Calculated properties

We ran r2SCAN meta-GGA on orthorhombic Ce₂S₅Zr (Pnma) and found that its site-projected magnetic moment of Ce is 0.98 μ_B.
We ran r2SCAN+rVV10 on triclinic C₃₂H₂₂CuN₈O₄S₄ (P1) and found that its site-projected magnetic moment of Cu is 0.40 μ_B.
When trigonal AgF₆NiSc (P3̄1c) is calculated with r2SCAN+U, the site-projected magnetic moment of Ni is 1.75 μ_B.
We ran r2SCAN meta-GGA on monoclinic Ni₈Pt₂Rh (C2/m) and found that its site-projected magnetic moment of Rh is 0.90 μ_B and its site-projected magnetic moment of Pt is 0.36 μ_B.
When rhombohedral Au₃Ba₈Zn (R3̄m) is calculated with r2SCAN+rVV10, the site-projected magnetic moment of Zn is -0.12 μ_B.
We ran r2SCAN+U on monoclinic F₅MoNa₂ (C2/c) and found that its site-projected magnetic moment of Mo is 1.72 μ_B.
We ran r2SCAN meta-GGA on tetragonal Co₃Zn (P4/mmm) and found that its site-projected magnetic moment of Zn is -0.05 μ_B.
We ran r2SCAN+rVV10 on orthorhombic americium(III) bromide (Cmcm) and found that its site-projected magnetic moment of Am is 5.89 μ_B.
We ran r2SCAN meta-GGA on Fe2AuO (Ima2) and found that its site-projected magnetic moment of Au is 0.12 μ_B and its site-projected magnetic moment of O is 0.22 μ_B.
We ran r2SCAN meta-GGA on orthorhombic RhS₄Y₆ (Cmcm) and found that its site-projected magnetic moment of Rh is 0.04 μ_B.
We ran r2SCAN meta-GGA on trigonal H₆LaNaNi (P3m1) and found that its site-projected magnetic moment of La is 0.00 μ_B.
When monoclinic Br₆Np₂Tl (C2/m) is calculated with r2SCAN+rVV10, the site-projected magnetic moment of Np is 3.99 μ_B.